Simulation summary

- MoNbSe4 [P-6m2]: DFT (LDA) density of states within about 0.2 eV of the Fermi level 0.473 states/eV per atom
- RuCuBC [Amm2]: DFT-PBEsol density of states within about 0.2 eV of the Fermi level 0.444 states/eV per atom, mean Fermi velocity 3.539 10⁵ m/s